Calculated properties

1. diamond cubic silicon, substitutional vanadium atom, charge 0, spin 1/2, about D2d symmetry, nucleus: Si with 4 Si at 2.36 Å, 5.94 Å from the atom with the most spin, mean of 4 alike: DD-PBE0 on HSE06 geometries (remark: the ground state is unsure; sensitive to the k-mesh; the isotropic part lacks core polarization) isotropic ²⁹Si hyperfine coupling a 2.20 MHz, axial ²⁹Si hyperfine coupling b (A∥ = a + 2b) 0.72 MHz